Simulation summary

interstitial H near the interface of Al2O3 on In0.5Ga0.5As(110), 8.0 Å into the In0.5Ga0.5As from interface 2, the lower (110) face of In0.5Ga0.5As against Al2O3, bonded to 1 As at charge +1, bonded to 1 Ga at charge -1 by r2SCAN (remark: one site in one model; one charge is only metastable; the same calculation in HSE06 missed its lab check) => transition level above valence band of In0.5Ga0.5As (+1/0) 0.79 eV, transition level above valence band of In0.5Ga0.5As (+1/-1) 0.49 eV, transition level above valence band of In0.5Ga0.5As (0/-1) 0.20 eV
Ga vacancy near the pseudomorphic In0.5Ga0.5As/InP(001) interface, 5.2 Å into the In0.5Ga0.5As from interface 1, site bonded to 4 As by HISS (remark: one site in one model; a metastable level in HSE06; the defect moves or rebonds away from this site; the same calculation in HSE06 missed its lab check) => transition level above valence band of In0.5Ga0.5As (+3/+2) 0.39 eV